rev-vdW-DF2//r2SCAN+rVV10 run on initially bare Mo(110), after adsorbing 4.8 H per nm², reaction 1/2 H2(g) → H(surface), 0.84 nm² cell (remark: r2SCAN+rVV10 missed its lab check) finished: coverage-averaged reaction energy, 0 → this coverage = -0.72 eV, incremental reaction energy, averaged from 3.6 per nm² up to this coverage = -0.72 eV
RPBE//r2SCAN+rVV10 run on initially clean α-MoO3(010) after 1:2 replacement of oxygen by fluorine (5.4 O nm⁻² replaced), reaction O(surface) + 2 HF(g) → 2 F(surface) + H2O(g), 1.29 nm² cell (remark: not checked against measurements; a rebuilt layer, which a real surface needn't reach; the slab may be too thin) finished: coverage-averaged reaction energy, 0 → this coverage = -0.41 eV, incremental reaction energy, averaged from 3.1 per nm² up to this coverage = -0.47 eV
r2SCAN+rVV10 run on rearranged form of amorphous Al2O3 with OH, after adsorbing 0.9 HCl per nm², reaction HCl(g) → HCl(surface, split or whole), 1.11 nm² cell (remark: not checked against measurements; a rebuilt layer, which a real surface needn't reach; one patch of a glass that a learned potential made) finished: coverage-averaged reaction energy, 0 → this coverage = -1.25 eV
rev-vdW-DF2//r2SCAN+rVV10 run on clean Al(100) surface after uptake of 25.1 O atoms/nm², reaction H2O(g) → O(surface) + H2(g), 1.27 nm² cell (remark: r2SCAN+rVV10 missed its lab check; a rebuilt layer, which a real surface needn't reach) finished: coverage-averaged reaction energy, 0 → this coverage = -2.60 eV